Within r²SCAN, the gallium bromide Ga4Br7 in R-3m (+1.5% (0001) biaxial strain) is found to have a volume of 33 Å³/atom.
Within GGA-PBEsol, rock-salt hafnium nitride in Fm-3m (at p = 6 GPa) is found to have a lattice constant a of 4.467 Å, a density of 14.34 g/cm³, a mean distance to the nearest neighbour of 2.234 Å, a shortest distance from N to its first shell of neighbours of 2.234 Å, a longest distance from N to its first shell of neighbours of 2.234 Å and a change in volume of -1.981 %. In experiments on HfN (fcc, Fm-3m) at ambient pressure, a = 4.52 Å and the density is 13.84 g/cm³ (theoretical density).
ordered Sn0.4Si0.6 in Cm was studied in r²SCAN, where its lattice constant a equals 13.72 Å, its lattice constant b equals 4.141 Å, its lattice constant c equals 10.23 Å, its density equals 4.205 g/cm³, its mean distance to the nearest neighbour equals 2.482 Å and its β of the conventional cell equals 119.1 °.
Within r²SCAN, W2TeO9 in P4/mmm (-2% (001) biaxial strain) is found to have a strain normal to the (001) plane of 0.261 %.
Within GGA-PBE, the lead hafnium ruthenium oxide Pb2HfRuO6 in P4/mmm (at p = 5 GPa) is found to have a density of states within about 0.2 eV of the Fermi level of 0.324 states/eV per atom, a spin polarisation near the Fermi level of -9.89 % and a largest spin moment on one atom of 1.083 μB.
Within r²SCAN, Li2MgSn in P4/mmm is found to have a formation energy of -0.3 eV/atom.
Within GGA-PBE, a sheet of V2Se3Te (-1.2% biaxial strain in its plane) is found to have a mean distance to the nearest neighbour of 2.524 Å, a height between the outermost atoms of 3.473 Å, a shortest distance from Te to its first shell of neighbours of 2.710 Å and a longest distance from Te to its first shell of neighbours of 2.721 Å.
the Mn-Fe compound MnFe3 in P4/mmm (+3% (100) biaxial strain) was studied in GGA-PBEsol, where its lattice constant c equals 5.791 Å, its density equals 8.357 g/cm³, its mean distance to the nearest neighbour equals 2.429 Å, its shortest distance from Mn to its first shell of neighbours equals 2.424 Å, its longest distance from Mn to its first shell of neighbours equals 2.424 Å and its strain normal to the (100) plane equals -3.160 %.
LaYAlScO6 in R3 was studied in MACE-MPA-0 (machine-learned potential), where its lowest optical phonon at the zone centre (negative if imaginary) equals 115.2 cm⁻¹.
Within GGA-PBE, Hf5CrSb9 in P4/n is found to have a formation energy of -0.3 eV/atom.
InGa3B2P6 in P-4m2 was studied in GGA-PBE, where its hole mass (harmonic mean over directions) equals 0.250 m_e.
Within GGA-PBEsol, the lithium zinc titanium hydride Li2ZnTiH8 in P-1 (uniaxial strain ∥ [001]: +3%, transverse dimensions constant) is found to have a mean distance to the nearest neighbour of 1.751 Å, a shortest distance from H to its first shell of neighbours of 1.571 Å and a longest distance from H to its first shell of neighbours of 2.291 Å.
the titanium platinum palladium silicide Ti4PtPd3Si8 in Pm (+1.2% shear, axes [010] and [001]) was studied in PET-MAD-S 1.6 (machine-learned potential), where its energy relative to the unstrained cell equals 0.348 meV/atom and its shear stress equals 0.637 GPa.
CdAs2O6 (cadmium metaarsenate) in P-31m (constrained to the MnAs2O6 lattice) was studied in GGA-PBE, where its theoretical smallest direct gap equals 2.571 eV.
Within GGA-PBEsol, LaScO3 in R-3c (on the lattice of LaAlO3) is found to have a static dielectric constant of 51. Measurements on unstrained LaScO3 (Pnma) find a static permittivity of 30 (298 K).
ordered Ta0.5Nb0.5P in Imm2 was studied in r²SCAN, where its bulk modulus equals 204 GPa.